First-principles data

DFT-r2SCAN predicts that V_In near the Al2O3/In0.5Ga0.5As(001) interface (As-terminated In0.5Ga0.5As) (in In0.5Ga0.5As, 8.4 Å off interface 2, lower face (001) of In0.5Ga0.5As terminated by As against Al2O3, bonded to 4 As) (remark: one site in one model; a metastable level in HSE06; a broken-symmetry spin state; the same calculation in HSE06 missed its lab check) has a (-1/-2) charge transition level above the VBM of In0.5Ga0.5As of 0.17 eV.